DFT results

Compound	Space group	Case	Theory	Change in total cell magnetisation on addition of one sulfur atom [μ_B]
hexagonal Ni₂Si₃	No. 194	interstitial S atom	r2SCAN	0.00
cubic perovskite SrTaO₃	-	interstitial S atom	r2SCAN	0.00
triclinic Sr₁₁LaFe₆Mo₆O₃₆	No. 1	interstitial S atom	r²SCAN+U	0.00
rhombohedral Hf₃MoC₄	No. 166	interstitial S atom	r2SCAN	0.00
cubic Ti₄C₃N	No. 221	interstitial S atom	r2SCAN	0.00